Compound; System; Method; Distance between Mg and H [Å]; Distance between Mg and Cl [Å]; Cl–Mg–H valence angle [degrees]
gaseous MgHCl⁺; doublet, cation of: chlorohydridomagnesium; ωB97X-D3(BJ); 2.299; 2.107; 179